Simulation summary

- RbTlIn2I2Cl2 (space group P2/m, no. 10): optB88-vdW shear modulus (Hill average) 6.13 GPa, Young's modulus (Hill average) 16.42 GPa, Poisson's ratio (Hill average) 0.340, longitudinal speed of sound in a polycrystal 2.412 km/s, transverse speed of sound in a polycrystal 1.189 km/s, elastic Debye temperature 115.8 K
- Zn2SiO4 (space group I-42d), Mo substituting for Zn, 1 in 16: r2SCAN substitution energy 3.60 eV
- LaCu2P2 (space group P-3m1), (10-11) surface, 12.1 Å film: PBEsol surface energy 0.68 J/m2
- PtNi3Si4 (space group P21/m, no. 11): vdW-DF-cx density of states within about 0.4 eV of the Fermi level 0.288 states/eV per atom
- Cs2AgCl7 (space group I4/mmm), (010) surface, 3.8 Å film: PBEsol+D3(BJ) electron affinity 5.86 eV
- HfZr7N8 (space group P-6m2), S substituting for N (site 1 of 4), 3.12% S: PBEsol density of states within about 0.4 eV of the Fermi level 0.272 states/eV per atom
- La5AgIn4 (space group P4/mmm, no. 123), (101) slab, 10.9-Å-thick slab: r²SCAN+SOC computed band gap 0.00 eV
- Sn3AsTe2 (space group I4/mmm, no. 139): HSE06 computed band gap 0.00 eV
- MgCdZn4S6 (space group P3m1, no. 156), neutral S vacancy (site 3 of 6), supercell of 36 atoms: DD-r²SCANH computed widest gap near the Fermi level 3.069 eV, computed gap between filled and empty levels 3.069 eV
- Mn4CrSe8 (space group R-3m, no. 166), Mn-site Co (site 1 of 2), 1/8 substitution: HSE06 net spin moment of the cell 32 μB, largest spin moment on one atom 4.448 μB
- BeGeSb2 (space group I-42d, no. 122), (110) slab, 6.2-Å-thick slab: PBEsol work function 4.78 eV
- PtGaSi, (101) film, about 10 Å thick (on the ordered crystal's own axes), with In for the outermost Ga: r2SCAN (remark: doubtful) density of states within about 0.2 eV of the Fermi level 0.434 states/eV per atom